DFT results

Pd13In9 (C2/m); DFT (r2SCAN); ⟨q_Bader⟩(Pd) -0.47 e; ⟨q_Bader⟩(In) 0.68 e
In3Sc2La (#123); DFT (r2SCAN); ⟨q_Bader⟩(La) 1.10 e; ⟨q_Bader⟩(Sc) 1.35 e; ⟨q_Bader⟩(In) -1.27 e
C16H20Cl2CuN4O10 (#2); r²SCAN+rVV10; ⟨q_Bader⟩(N) -1.32 e; ⟨q_Bader⟩(H) 0.13 e; ⟨q_Bader⟩(Cu) 1.19 e; ⟨q_Bader⟩(C) 0.36 e; ⟨q_Bader⟩(O) -1.09 e; ⟨q_Bader⟩(Cl) 3.30 e
AgGdP4O12 (#14); DFT (r2SCAN); ⟨q_Bader⟩(Ag) 0.76 e; ⟨q_Bader⟩(Gd) 2.37 e; ⟨q_Bader⟩(P) 3.88 e; ⟨q_Bader⟩(O) -1.55 e
NpPbTlCl6 (#163); r²SCAN+U; ⟨q_Bader⟩(Tl) 0.80 e; ⟨q_Bader⟩(Pb) 1.35 e; ⟨q_Bader⟩(Np) 2.11 e; ⟨q_Bader⟩(Cl) -0.71 e
CrMgF5 (#19); r²SCAN+U; ⟨q_Bader⟩(Mg) 1.80 e; ⟨q_Bader⟩(Cr) 2.08 e; ⟨q_Bader⟩(F) -0.78 e
C20H30Li2N2O12 (#2); r²SCAN+rVV10; ⟨q_Bader⟩(Li) 0.91 e; ⟨q_Bader⟩(C) 0.22 e; ⟨q_Bader⟩(O) -1.29 e; ⟨q_Bader⟩(N) -1.25 e; ⟨q_Bader⟩(H) 0.39 e
Ba2Cu2Te2S (C2/m); r²SCAN+rVV10; ⟨q_Bader⟩(Ba) 1.39 e; ⟨q_Bader⟩(Cu) 0.26 e; ⟨q_Bader⟩(Te) -1.02 e; ⟨q_Bader⟩(S) -1.26 e
In3ZnLa (#119); DFT (r2SCAN); ⟨q_Bader⟩(La) 1.44 e; ⟨q_Bader⟩(Zn) -0.23 e; ⟨q_Bader⟩(In) -0.41 e
SrAg2F4 (C2/m); DFT (r2SCAN); ⟨q_Bader⟩(Ag) 0.73 e; ⟨q_Bader⟩(Sr) 1.72 e; ⟨q_Bader⟩(F) -0.79 e
Ba3SrGe2O8 (P-3m1); DFT (r2SCAN); ⟨q_Bader⟩(Ba) 1.61 e; ⟨q_Bader⟩(Sr) 1.60 e; ⟨q_Bader⟩(Ge) 2.40 e; ⟨q_Bader⟩(O) -1.40 e
Sn2PaNiS5 (#36); r²SCAN+rVV10; ⟨q_Bader⟩(Ni) 0.50 e; ⟨q_Bader⟩(Pa) 2.24 e; ⟨q_Bader⟩(Sn) 1.10 e; ⟨q_Bader⟩(S) -0.99 e
SnMnBa2O6 (#225); r²SCAN+U; ⟨q_Bader⟩(Ba) 1.57 e; ⟨q_Bader⟩(Mn) 2.03 e; ⟨q_Bader⟩(Sn) 2.56 e; ⟨q_Bader⟩(O) -1.29 e
TiTaPd4 (P4/mmm); DFT (r2SCAN); ⟨q_Bader⟩(Ti) 1.56 e; ⟨q_Bader⟩(Ta) 1.58 e; ⟨q_Bader⟩(Pd) -0.79 e
ReSbOF9 (#14); r²SCAN+rVV10; ⟨q_Bader⟩(Re) 3.02 e; ⟨q_Bader⟩(Sb) 3.38 e; ⟨q_Bader⟩(O) -0.61 e; ⟨q_Bader⟩(F) -0.64 e
AgMgS2O8 (#14); DFT (r2SCAN); ⟨q_Bader⟩(Ag) 1.16 e; ⟨q_Bader⟩(Mg) 1.80 e; ⟨q_Bader⟩(S) 4.11 e; ⟨q_Bader⟩(O) -1.40 e
PtNi4Ta (#216); DFT (r2SCAN); ⟨q_Bader⟩(Ta) 1.61 e; ⟨q_Bader⟩(Ni) -0.18 e; ⟨q_Bader⟩(Pt) -0.88 e
Ga3Sc2Ca (#123); DFT (r2SCAN); ⟨q_Bader⟩(Ca) 1.28 e; ⟨q_Bader⟩(Sc) 1.40 e; ⟨q_Bader⟩(Ga) -1.36 e
SnRbFrO3 (#15); DFT (r2SCAN); ⟨q_Bader⟩(Fr) 0.85 e; ⟨q_Bader⟩(Rb) 0.84 e; ⟨q_Bader⟩(Sn) 2.36 e; ⟨q_Bader⟩(O) -1.35 e
InZnTlCl6 (#149); r²SCAN+rVV10; ⟨q_Bader⟩(Tl) 0.80 e; ⟨q_Bader⟩(Zn) 1.24 e; ⟨q_Bader⟩(In) 1.75 e; ⟨q_Bader⟩(Cl) -0.63 e
MgMn2P2O8F2 (#1); r²SCAN+U; ⟨q_Bader⟩(Mg) 1.79 e; ⟨q_Bader⟩(Mn) 1.98 e; ⟨q_Bader⟩(P) 3.88 e; ⟨q_Bader⟩(O) -1.50 e; ⟨q_Bader⟩(F) -0.76 e
PbK2GeO4 (#31); DFT (r2SCAN); ⟨q_Bader⟩(K) 0.84 e; ⟨q_Bader⟩(Pb) 1.28 e; ⟨q_Bader⟩(Ge) 2.39 e; ⟨q_Bader⟩(O) -1.34 e
Ga4MgLi (#187); DFT (r2SCAN); ⟨q_Bader⟩(Li) 0.88 e; ⟨q_Bader⟩(Mg) 1.59 e; ⟨q_Bader⟩(Ga) -0.62 e
Mg3Rb2I8 (#12); r²SCAN+rVV10; ⟨q_Bader⟩(Rb) 0.84 e; ⟨q_Bader⟩(Mg) 1.68 e; ⟨q_Bader⟩(I) -0.84 e
SnPaRb2Te4 (#10); r²SCAN+rVV10; ⟨q_Bader⟩(Rb) 0.78 e; ⟨q_Bader⟩(Pa) 1.89 e; ⟨q_Bader⟩(Sn) 0.78 e; ⟨q_Bader⟩(Te) -1.06 e
PtCaH6 (#166); DFT (r2SCAN); ⟨q_Bader⟩(Ca) 1.61 e; ⟨q_Bader⟩(Pt) -0.01 e; ⟨q_Bader⟩(H) -0.27 e
Li2PbCeSe4 (P2/m); DFT (r2SCAN); ⟨q_Bader⟩(Li) 0.91 e; ⟨q_Bader⟩(Pb) 0.95 e; ⟨q_Bader⟩(Ce) 1.85 e; ⟨q_Bader⟩(Se) -1.15 e
Tl2TeI2Cl4 (#87); r²SCAN+rVV10; ⟨q_Bader⟩(Tl) 0.72 e; ⟨q_Bader⟩(Te) 1.54 e; ⟨q_Bader⟩(I) -0.33 e; ⟨q_Bader⟩(Cl) -0.58 e
BaNiS2 (P4/nmm); DFT (r2SCAN); ⟨q_Bader⟩(Ba) 1.48 e; ⟨q_Bader⟩(Ni) 0.68 e; ⟨q_Bader⟩(S) -1.08 e
Mo5Ta4Hf (#123); DFT (r2SCAN); ⟨q_Bader⟩(Hf) 1.06 e; ⟨q_Bader⟩(Ta) 0.55 e; ⟨q_Bader⟩(Mo) -0.65 e
NbTi3N4 (#221); DFT (r2SCAN); ⟨q_Bader⟩(Ti) 1.79 e; ⟨q_Bader⟩(Nb) 2.00 e; ⟨q_Bader⟩(N) -1.85 e
Ba2YMnS5 (Cmc21); r²SCAN+rVV10; ⟨q_Bader⟩(Ba) 1.49 e; ⟨q_Bader⟩(Y) 2.01 e; ⟨q_Bader⟩(Mn) 1.21 e; ⟨q_Bader⟩(S) -1.24 e